DFT results

NiV2Se6 (space group C2/m) | PBEsol+DMFT | largest lasting moment of a d shell in the paramagnet 0.112 μB | largest instantaneous moment of a d shell 1.810 μB | mass enhancement of the quasiparticles 1.199
ZrCuAl (space group P-6m2), neutral B interstitial, 36-atom cell, from the pure elements | LDA (remark: doubtful: it includes the strain energy of another functional's geometry) | formation energy 0.01 eV
rhombohedral Ga2AlBAs4 (space group R3m), (11-20) surface, 9.6 Å film | LDA (remark: doubtful: it includes the strain energy of another functional's geometry) | surface energy 0.70 J/m²
orthorhombic BaInP (space group Pnma) | HSE06 | density of states within about 0.4 eV of the Fermi level 0.131 states/eV per atom